Co4Fe4Ni4PdPt3 (C2/m) | DFT (PBEsol) | computed electronic band gap: 0.00 eV